DFT results

According to HSE06 on r²SCAN geometries, N on C's site at the Si core of the Lomer edge dislocation in SiC [F-43m] (Burgers vector 1/2⟨110⟩, line along ⟨110⟩, glide plane (001), core structure: 5/7 ring, one defect per 12.3 Å of line) (remark: the same calculation in r2SCAN missed its lab check in Si; the crystal between the cell's cores is strongly sheared) has a segregation energy to the dislocation with EF at VBM + 0.34 eV, sign chosen so that positive means attraction of 0.62 eV and a segregation energy to the dislocation with EF at VBM + 2.18 eV, sign chosen so that positive means attraction of 0.62 eV. According to DFT (r2SCAN), B on Si's site at the perfect 60° dislocation in silicon [Fd-3m, no. 227] (Burgers vector 1/2⟨110⟩, line along ⟨110⟩, glide plane (111), core structure: glide set, with a 5/7 ring and its core atoms paired along the line, one defect per 15.4 Å of line) (remark: this method missed its lab check; the clean dislocation would itself be charged) has a segregation energy to the dislocation for charge state -1, sign chosen so that positive means attraction of 0.56 eV.